Calculated properties

crystal  space group  theory  remark  highest Γ-point phonon frequency [cm^-1]
Th-Pt-Sn compound ThPtSn  F-43m, No. 216  SevenNet-l3i5 (machine-learned potential)  without LO-TO splitting  138